When AuHf4Ni3 (Pm, No. 6) is calculated with r²SCAN, the average of the 9 shortest interatomic distances from the Ni site is 2.707 Å.